Simulation summary

* AlCl₃/a-Si₃N₄ (4.3 NH₂ nm⁻², 4.3 NH nm⁻²), molecular adsorbate, areal density 0.86 nm⁻²: CCSD(T)-corrected RPA+rSE//r²SCAN+rVV10 (remark: not checked against measurements; one small patch, and a learned potential made the glass; counts from the monomer, though the vapour can be largely dimers; the surface is metastable, as it has a lower form) adsorption energy, defined as E(adsorbate/surface) − E(surface) − E(free adsorbate) -2.46 eV
* tricarbonyl(1,3-cyclohexadiene)ruthenium adsorbed on Si(100)-(2×1), with one Cl on each dimer atom, molecular adsorbate, areal density 0.85 nm⁻²: r²SCAN+rVV10 (remark: not checked against measurements) adsorption energy, defined as E(adsorbate/surface) − E(surface) − E(free adsorbate) -0.47 eV
* InEt3 adsorbed on bare wurtzite ZnO(10-10), molecular adsorbate, areal density 0.75 nm⁻²: rev-vdW-DF2//r²SCAN+rVV10 (remark: not checked against measurements; partly dissociated, with a bond stretched by over 18%; at best metastable, as a reacted form is lower in r2SCAN+rVV10) adsorption energy, defined as E(adsorbate/surface) − E(surface) − E(free adsorbate) -1.90 eV
* SiH2(NHtBu)2 adsorbed on Ge(100)-(2×1), with one H on each dimer atom, molecular adsorbate, areal density 0.39 nm⁻²: r²SCAN+rVV10 (remark: not checked against measurements) adsorption energy, defined as E(adsorbate/surface) − E(surface) − E(free adsorbate) -0.54 eV